{"compound": "reaction Rh(acac)3(g) + 3/2 Al(CH3)3(g) → Rh(s) + 3/2 Al(acac)(CH3)2(g) + 3/2 Hacac(g) + 3/4 C2H4(g)", "system": "Hacac: acetylacetone (enol), acac: acetylacetonate", "method": "r²SCAN+rVV10//rev-vdW-DF2", "remark": "this method missed its lab check, putting depositions too far uphill", "reaction energy (electronic) [eV]": -2.85, "reaction free energy ΔG(T = 200 °C, p_i = 1 bar for each gas) [eV]": -3.82, "reaction free energy ΔG(T = 300 °C, p_i = 1 bar for each gas) [eV]": -4.00, "reaction free energy ΔG(T = 400 °C, p_i = 1 bar for each gas) [eV]": -4.19}
{"compound": "reaction 3 MoCl4(g) + 7/2 SiH2I2(g) → Mo3Si(s) + 5/2 SiCl2(g) + 7 HCl(g) + 7 I(g)", "method": "RPBE//rev-vdW-DF2", "remark": "this method missed its lab check, putting depositions too far uphill", "reaction energy (electronic) [eV]": 12.16, "reaction free energy ΔG(T = 200 °C, p_i = 1 bar for each gas) [eV]": 6.83, "reaction free energy ΔG(T = 300 °C, p_i = 1 bar for each gas) [eV]": 5.75, "reaction free energy ΔG(T = 400 °C, p_i = 1 bar for each gas) [eV]": 4.67}
{"compound": "reaction Rh(acac)3(g) + Al(CH3)3(g) → RhAl(s) + 6 C2H4(g) + 6 CO(g) + 3 H2(g)", "system": "acac: acetylacetonate", "method": "rev-vdW-DF2", "remark": "this method missed its lab check, putting depositions too far uphill", "reaction energy (electronic) [eV]": 9.77, "reaction free energy ΔG(T = 200 °C, p_i = 1 bar for each gas) [eV]": -0.72, "reaction free energy ΔG(T = 300 °C, p_i = 1 bar for each gas) [eV]": -2.63, "reaction free energy ΔG(T = 400 °C, p_i = 1 bar for each gas) [eV]": -4.51}
{"compound": "reaction MoCp(CO)2(NO)(g) + 2 HCHO(g) → Mo(s) + CO2(g) + 2 C2H2(g) + HCN(g) + 3 CO(g) + 2 H2(g)", "method": "rev-vdW-DF2", "remark": "this method missed its lab check, putting depositions too far uphill", "reaction energy (electronic) [eV]": 6.01, "reaction free energy ΔG(T = 200 °C, p_i = 1 bar for each gas) [eV]": 1.25, "reaction free energy ΔG(T = 300 °C, p_i = 1 bar for each gas) [eV]": 0.39, "reaction free energy ΔG(T = 400 °C, p_i = 1 bar for each gas) [eV]": -0.47}
{"compound": "reaction W((CH3)3CN)2(N(CH3)2)2(g) + 4 SiH3Cl(g) → WSi2(s) + 2 CH3C(CH2)CH3(g) + 2 CH3NCH2(g) + 2 SiCl2(g) + 5 H2(g) + 2 NH3(g)", "method": "RPBE//rev-vdW-DF2", "remark": "this method missed its lab check, putting depositions too far uphill", "reaction energy (electronic) [eV]": 3.02, "reaction free energy ΔG(T = 200 °C, p_i = 1 bar for each gas) [eV]": -2.71, "reaction free energy ΔG(T = 300 °C, p_i = 1 bar for each gas) [eV]": -3.81, "reaction free energy ΔG(T = 400 °C, p_i = 1 bar for each gas) [eV]": -4.92}
{"compound": "reaction 19 CoSi2(s) + Co(acac)3(g) → 20 CoSi(s) + 3 SiO2(s) + 15 SiC(s) + 21/2 H2(g)", "system": "acac: acetylacetonate", "method": "optB88-vdW//rev-vdW-DF2", "remark": "this method missed its lab check, putting depositions too far uphill", "reaction energy (electronic) [eV]": -19.28, "reaction free energy ΔG(T = 200 °C, p_i = 1 bar for each gas) [eV]": -25.20, "reaction free energy ΔG(T = 300 °C, p_i = 1 bar for each gas) [eV]": -25.98, "reaction free energy ΔG(T = 400 °C, p_i = 1 bar for each gas) [eV]": -26.73}
{"compound": "the reaction Ru(tmm)(CO)3(g) + AlCl3(g) + 1/2 H2(g) → RuAl(s) + 2 C2H2(g) + 3 CO(g) + 3 HCl(g)", "system": "tmm: trimethylenemethane", "method": "rev-vdW-DF2", "remark": "this method missed its lab check, putting depositions too far uphill", "reaction energy (electronic) [eV]": 8.74, "reaction free energy ΔG(T = 200 °C, p_i = 1 bar for each gas) [eV]": 4.36, "reaction free energy ΔG(T = 300 °C, p_i = 1 bar for each gas) [eV]": 3.55, "reaction free energy ΔG(T = 400 °C, p_i = 1 bar for each gas) [eV]": 2.74}
{"compound": "reaction IrH(PF3)4(g) + SiH3CH3(g) → IrSi(s) + 4 PF3(g) + 3/2 H2(g) + CH4(g)", "method": "rev-vdW-DF2", "remark": "this method missed its lab check, putting depositions too far uphill", "reaction energy (electronic) [eV]": 0.23, "reaction free energy ΔG(T = 200 °C, p_i = 1 bar for each gas) [eV]": -3.09, "reaction free energy ΔG(T = 300 °C, p_i = 1 bar for each gas) [eV]": -3.72, "reaction free energy ΔG(T = 400 °C, p_i = 1 bar for each gas) [eV]": -4.35}